DFT results

When gaseous VF (name: vanadium monofluoride) is calculated with binary-encounter-Bethe (BEB) theory on Hartree-Fock orbitals with an ωB97M-V threshold (remark: not checked against measurements; Hartree-Fock's electronic state may differ from DFT's), the electron-impact ionization rate coefficient (Maxwellian electrons, kT = 2 eV) is 5.9e-16 m³/s, the electron-impact ionization rate coefficient (Maxwellian electrons, kT = 3 eV) is 2.8e-15 m³/s, the electron-impact ionization rate coefficient (Maxwellian electrons, kT = 5 eV) is 1.1e-14 m³/s and the electron-impact ionization rate coefficient (Maxwellian electrons, kT = 10 eV) is 4.3e-14 m³/s.
When the gas-phase dissociation Rh(allyl)(CO) → Rh(allyl) + CO is calculated with CCSD(T)//ωB97X-D3(BJ) (remark: not checked against measurements), the bond dissociation energy at 0 K is 1.93 eV.
When a vacancy of O next to interstitial H in alpha-Al2O3 [R-3c] (charge -1) is calculated with DFT-r2SCAN (remark: such values missed their lab check), the initial-state O 1s binding-energy shift from the perfect crystal (one atom 2.8 Å from the defect's centre, the lower in value of 2 sorts there) is -0.64 eV, the initial-state O 1s binding-energy shift from the perfect crystal (one atom 2.8 Å from the defect's centre, the higher in value of 2 sorts there) is -0.31 eV, the initial-state O 1s binding-energy shift from the perfect crystal (one atom 3.3 Å from the defect's centre) is -0.79 eV and the initial-state O 1s binding-energy shift from the perfect crystal (one atom 3.8 Å from the defect's centre) is -1.11 eV.
We ran ωB97M-V/SMD//B3LYP-D4 on the aqueous cleavage of the Ge-O bond of GeCl3-OGeH3 (a cluster model of GeO2) by HF with H3O⁺ (3 further explicit waters, etchant at 1 mol/L, its parts already together, associative path) (remark: this method missed its lab check) and found that its Gibbs energy of the fourth transition state relative to the separated reactants (Ge-O breaks and H transfer, 25 °C) is 41.2 kJ/mol and its Gibbs energy of the product complex relative to the separated reactants (25 °C) is 30.5 kJ/mol.
We ran DFT (LDA) on perovskite SrTiO3:Ta,N (1 Ta_Ti + 1 N_O per 8 f.u.) (lowest-energy configuration found, zero stress, space group P1, pseudocubic axes with a ≤ b ≤ c) (remark: not checked against measurements; omits the quantum motion that keeps real SrTiO3 non-polar; includes local shifts around the defects) and found that its mean polar displacement of Ti along a is 0.023 Å, its mean polar displacement of Ti along b is 0.020 Å and its mean polar displacement of Ti along c is 0.039 Å.
When Ni on graphene (one adsorbed atom) is calculated with rev-vdW-DF2 (remark: the same calculation in r2SCAN+rVV10 missed its lab check on metal adatoms; the program warned about an electronic state), the adsorption energy from the free atom (negative if bound) is -1.551 eV.
When a Mo atom (in ClMoO2; bonded to 2 O and Cl, and to 2 O of the surface) of reacted MoO2Cl2 (split into ClMoO2 (on Hf and O) and Cl (on Hf)) on pristine monoclinic HfO2(001) (surface coverage 0.95 nm⁻²) is calculated with r2SCAN on r2SCAN+rVV10 geometries (remark: the surface is metastable, as it has a lower form; other products may be lower; less sure, as electrons probably drifted into a level that the hole pulls down), the Bader charge of Mo (with the core hole, counting its charge) is 2.41 e and the adsorbate's gain of Bader electrons with the core hole (which overstates the charge transfer) is 0.65.
We ran harmonic transition-state theory on RPBE//rev-vdW-DF2 on CH3C(CH3)N(a) → CH3C(CH2)N(a) + H(a) on the Co(0001) facet and found that its log10 of the forward rate constant in s⁻¹ (200 °C) is 2.2, its log10 of the forward rate constant in s⁻¹ (300 °C) is 3.9, its log10 of the forward rate constant in s⁻¹ (400 °C) is 5.2 and its log10 of the backward rate constant in s⁻¹ (300 °C, per site at unit coverages) is 5.8.
When a Ru-on-Ti substitution in cubic SrTiO3 [Pm-3m] is calculated with DD-RSH-CAM, the distance from the Ru atom to its nearest neighbour, O (charge +4) is 1.82 Å, the displacement of the Ru atom from the lattice site (charge +4) is 0.00 Å, the distance from the Ru atom to its nearest neighbour, O (charge +3) is 1.88 Å, the displacement of the Ru atom from the lattice site (charge +3) is 0.01 Å, the distance from the Ru atom to its nearest neighbour, O (charge +2) is 1.86 Å and the displacement of the Ru atom from the lattice site (charge +2) is 0.00 Å.
When SiH2Cl2 adsorbed on the N(CH3)2-precovered, Si-terminated C54-TiSi2(111) surface (3.7 N(CH3)2/nm²) (surface cell area 1.36 nm²) is calculated with rev-vdW-DF2 (remark: an adsorbed state may be short-lived; it may split as it lands), the net Bader charge on the adsorbate is -0.01 e, the work function change on adsorption is 0.21 eV and the highest harmonic wavenumber of the adsorbate is 2217 cm-1.
We ran r2SCAN+rVV10 on r2SCAN geometries on the recoil ejection of O from the surface of bare anatase TiO2(101) (oxygen at a depth of 0.64 Å from the slab's highest atom, attached through 3 O–Ti bonds, recoiling perpendicularly outward, 0 K, 1.16 nm² cell) (remark: not checked against measurements) and found that its frozen-atom removal energy (to take neutral O far away with every atom frozen) is 8.92 eV.
When cleavage of bromine from surface-bound SiBr2, with SiBr and Br both staying adsorbed, on tetragonal WSi2(112) terminated by silicon is calculated with harmonic transition-state theory on r2SCAN+rVV10//rev-vdW-DF2 (remark: the same calculation in rev-vdW-DF2 missed its lab check on barriers), the log10 of the forward rate constant in s⁻¹ (200 °C) is 10.0, the log10 of the forward rate constant in s⁻¹ (300 °C) is 10.4, the log10 of the forward rate constant in s⁻¹ (400 °C) is 10.7, the log10 of the backward rate constant in s⁻¹ (300 °C, per site at unit coverages) is 7.3 and the log10 of the reaction probability per collision from the gas (300 °C) is 0.0.
We ran transition-state theory with Eckart tunneling on PBE0-D3(BJ)//ωB97X-D3(BJ) on the insertion channel of the gas-phase SiCl2 + SiH2Cl2 reaction leading to SiH2ClSiCl3 (remark: the same calculation in ωB97M-V missed its lab check on rates; may be far slower at low pressure) and found that its log10 of the rate constant in cm³ molecule⁻¹ s⁻¹ (100 °C, high-pressure limit) is -17.9, its log10 of the rate constant in cm³ molecule⁻¹ s⁻¹ (200 °C, high-pressure limit) is -17.3, its log10 of the rate constant in cm³ molecule⁻¹ s⁻¹ (300 °C, high-pressure limit) is -16.8 and its log10 of the rate constant in cm³ molecule⁻¹ s⁻¹ (400 °C, high-pressure limit) is -16.4.
We ran DFT-r2SCAN on a F-on-C substitution paired with a P-on-C substitution in 4H-SiC [P6_3mc] (4H, q = +2, C site (4 × Si at 1.89 Å)) (remark: such values missed their lab check; the frozen core may make Si's shifts 10 to 20% too large) and found that its initial-state Si 2p binding-energy shift from the perfect crystal (one atom 1.9 Å from the defect's centre) is 0.75 eV, its initial-state Si 2p binding-energy shift from the perfect crystal (one atom 2.4 Å from the defect's centre) is 1.84 eV, its initial-state Si 2p binding-energy shift from the perfect crystal (mean over 2 atoms 2.5 Å from the defect's centre, the lower in value of 2 sorts there) is 0.82 eV, its initial-state Si 2p binding-energy shift from the perfect crystal (one atom 2.5 Å from the defect's centre, the higher in value of 2 sorts there) is 1.82 eV, its initial-state Si 2p binding-energy shift from the perfect crystal (one atom 2.9 Å from the defect's centre) is 0.86 eV and its initial-state Si 2p binding-energy shift from the perfect crystal (one atom 3.4 Å from the defect's centre) is 0.80 eV.
We ran DFT-r2SCAN on a Ga atom (neighbours O at 1.89, 1.91, 1.96, 1.98 and 2.13 Å; nearest metal Ga at 3.14 Å) in InGaZnO4 in the amorphous phase (sample 5, generated by quenching, no defect introduced) (remark: not checked against measurements; a learned potential made the glass) and found that its initial-state Ga 1s binding-energy shift (relative to its element's mean in the defect-free film) is 0.43 eV.
We ran r2SCAN+SOC + Boltzmann transport with a constant mean free path on Na2Tl [C222_1] (geometry optimized at the r²SCAN level, axis convention a < c < b) (remark: the same calculation in r2SCAN missed its lab check; its Fermi surface is small, so slight doping could change this greatly) and found that its apparent carrier density from the size of the mean Hall coefficient at 295 K is 0.0971 ×10²² cm⁻³ and its Hall mobility at 295 K per nm of mean free path is 4.26 cm²/(V s).
We ran ωB97M-V/SMD//B3LYP-D4 on attack by H2O2, with retention of its O–O bond, that ruptures the Y–O bond of an Y(OH)2(H2O)-OY(OH)2(H2O) cluster representing Y2O3 in aqueous medium (3 additional explicit waters, etchant concentration 1 mol/L, via initial coordination of the entering group to the metal) (remark: this method missed its lab check; includes the metal's uptake of water; the metal may hold too few waters; forms with a further bridge, which can be much lower, were left out) and found that its Gibbs energy of the product complex relative to the separated reactants (25 °C) is -41.2 kJ/mol.
We ran ωB97M-V//ωB97X-D3(BJ) on the gas-phase dissociative ionization e⁻ + TiCl3(NHtBu) → TiCl3 + NHtBu⁺ (rearranged) + 2 e⁻ (remark: not checked against measurements) and found that its thermochemical threshold energy at 0 K is 8.07 eV.
We ran DFT-r2SCAN on a C vacancy near the interface of SiO2 on the polar faces of 4H-SiC (3.1 Å into the 4H-SiC from interface 2, the C face, (000-1), of 4H-SiC against SiO2, at a site bonded to 4 Si) (remark: one site in one model; shallow levels aren't counted; the carrier is trapped on other atoms nearby) and found that its stable charge with the Fermi level at the VBM of 4H-SiC is 2 e and its stable charge with the Fermi level at the CBM of 4H-SiC is -2 e.
When the reaction O-H* + Ru(EtCp)2 → O-Ru(EtCp)* + EtCpH (Ru(EtCp)2 = bis(ethylcyclopentadienyl)ruthenium) at a full inhibitor layer of aniline (bound by aniline + OH* → C6H6N* + H2O; 2.3 per nm²), less one molecule per cell, on hydroxylated ZrO2(-111) in the monoclinic phase, with 4.5 bridging OH/nm² (1.33 nm² supercell) is calculated with r2SCAN+rVV10 (remark: not checked against measurements; the separated products may be too high), the reaction energy (from the separated reactants to the separated products) is 1.42 eV.
We ran r2SCAN + T-matrix and Boltzmann transport on Mn on Si's site in beta-Si3N4 [P63/m] (charge -2, 5 unpaired electrons, no free-carrier scattering, averaged over directions) (remark: this method missed its lab check on dopants that give free carriers; the defect's scattering is probably a little low; leaves out scattering by the defect's spin or reorientation; may not be converged in the phonon mesh; rough, as it's largely extrapolated to long waves; this method makes the pure crystal's conductivity far too high) and found that its lattice thermal conductivity at 300 K (1e21 defects/cm³) is 28.4 W/(m K).
We ran HSE06 on r2SCAN geometries (VASP) on Te on As's site at the intrinsic stacking fault on (111) in GaAs [F-43m] (charge +1, relative to its site in the bulk on the polar fault's lower-energy side) (remark: not checked against measurements; uncertain by about 0.005 eV from the potential step across the fault) and found that its site energy (0.4 Å from the fault's middle towards the anion face, in hexagonal stacking) is -0.038 eV and its site energy (2.9 Å from the fault's middle towards the cation face, in hexagonal stacking) is -0.028 eV.
When the aqueous equilibrium [TiO(H2O)5]²⁺ + NO3⁻ + H⁺ ⇌ [Ti(NO3)(OH)(H2O)4]²⁺ + H2O (ligand, in any protonation state: nitrate) is calculated with PBE0-D3(BJ)/SMD//B3LYP-D4 with 12 explicit outer waters (remark: not checked against measurements, and ωB97M-V/SMD's mean absolute error on binding constants is 1.8 log units), the log10 of the equilibrium constant at 25 °C is -6.3.
When bis(ethylcyclopentadienyl)ruthenium adsorbed on a full inhibitor layer of 1,2-ethanedithiol (bound by ethanedithiol → C2H5S2* + ½ H2; 3.2 per nm²) on clean Ru(0001) surface (1.57 nm² supercell, gas pressure 10 Pa) is calculated with transition-state theory on r2SCAN+rVV10 (remark: not checked against measurements; with estimated vibrations), the log10 of the equilibrium fractional coverage by the intact molecule, ignoring reactions (250 °C) is -7.5.